First-principles data

When ScCd2 [P6/mmm] (on the lattice of ScZn2) is calculated with hybrid DFT (HSE06), the D(E) averaged from about 0.2 eV below to about 0.2 eV above EF is 0.443 states/eV per atom and the mean Fermi velocity ⟨vF⟩ is 6.518 10⁵ m/s.

When V3Mo3Ni2 [R32] is calculated with DFT (LDA) (remark: doubtful: it includes the strain energy of another functional's geometry), the mixing energy relative to V3Ni and Mo3Ni in the Pm-3n structure is -9.102 meV atom⁻¹.

When Hf2Nb2CN3 [P-3m1] is calculated with WC, the computed energy gap is 0.00 eV.

When AlAs (aluminum arsenide) [P42/mnm] (-3.6% uniaxial strain along [110], other dimensions held) is calculated with GFN1-xTB (tight binding), the strain energy Es is 7.715 meV atom⁻¹ and the σ_uniaxial (tensile > 0) is -2.981 GPa.

When intermetallic NbZn2Ga [P4/mmm] (-2.25% uniaxial strain along [100], other dimensions held) is calculated with BEEF-vdW, the D(E) averaged from about 0.2 eV below to about 0.2 eV above EF is 0.224 states/eV per atom, the mean Fermi velocity ⟨vF⟩ is 7.136 10⁵ m/s, the strain energy Es is 6.093 meV atom⁻¹ and the σ_uniaxial (tensile > 0) is -5.146 GPa.

When MgPb2SSe2 [Cmc21] is calculated with SCAN (remark: doubtful: it includes the strain energy of another functional's geometry), the heat of formation is -0.87 eV atom⁻¹.

When Pb5SnS4Se2 [P-3m1] (-1.2% biaxial strain in the (11-20) plane) is calculated with DFT (PBEsol), the atomic volume is 25.8 Å3/atom.

We ran r2SCAN+rVV10 on 2H-WSe2 [P63/mmc] (+1.5% biaxial strain in the (0001) plane) and found that its strain energy Es is 6.747 meV atom⁻¹ and its average in-plane normal stress (+ tensile, − compressive) is 3.442 GPa.